First-principles data

## Ti3Mo3Cu7 in R3m
r²SCAN+rVV10 results
D(E) averaged from about 0.4 eV below to about 0.4 eV above EF: 0.976 states/eV per atom

## TiPtNi2Si8 in Cmmm
PBE results
D(E) averaged from about 0.4 eV below to about 0.4 eV above EF: 0.415 states/eV per atom

## Ag2ZnSnH8 in P3m1
AM05 results
D(E) averaged from about 0.4 eV below to about 0.4 eV above EF: 0.102 states/eV per atom

## VW2MoS8 in P3m1, at a pressure of 2 GPa
rSCAN results
D(E) averaged from about 0.4 eV below to about 0.4 eV above EF: 0.089 states/eV per atom
spin polarization near the Fermi level: -39.80 %
largest single-site spin moment (m_max): 0.912 μ_B

## VNbO2Se2 in Cmmm
PBEsol results
D(E) averaged from about 0.4 eV below to about 0.4 eV above EF: 0.603 states/eV per atom
largest single-site spin moment (m_max): 1.214 μ_B

## Zr3AlC2 MAX phase
LDA (VWN) results
D(E) averaged from about 0.4 eV below to about 0.4 eV above EF: 0.314 states/eV per atom

## WGeC2 in P3m1, with the lattice vectors of WSiC2
PBE results
D(E) averaged from about 0.4 eV below to about 0.4 eV above EF: 0.312 states/eV per atom

## W3SnS8 in Imm2
GFN1-xTB (tight binding) results
D(E) averaged from about 0.4 eV below to about 0.4 eV above EF: 0.133 states/eV per atom

## MgRh6P4 in P-6m2, +2% equibiaxial strain in (0001), other strain components zero
LDA results
D(E) averaged from about 0.4 eV below to about 0.4 eV above EF: 0.475 states/eV per atom

## MoSTe in P3m1, biaxial ε∥ = +2.4%, (0001) plane
LDA results
D(E) averaged from about 0.4 eV below to about 0.4 eV above EF: 0.116 states/eV per atom

## Sn7Si5 in P3m1, -3% biaxial strain in the (0001) plane, other dimensions held
PBEsol results
D(E) averaged from about 0.4 eV below to about 0.4 eV above EF: 0.161 states/eV per atom
avg. in-plane stress (+ = tension): -4.283 GPa

## WMo2ReS8 in P-6m2, +2.4% biaxial strain in the (0001) plane, other dimensions held
GFN1-xTB (tight binding) results
remark: doubtful: it relaxed to a cell whose proportions differ from the given one's by over 8%
D(E) averaged from about 0.4 eV below to about 0.4 eV above EF: 0.202 states/eV per atom
ΔE vs. the undeformed cell: 12.44 meV per atom
avg. in-plane stress (+ = tension): 4.573 GPa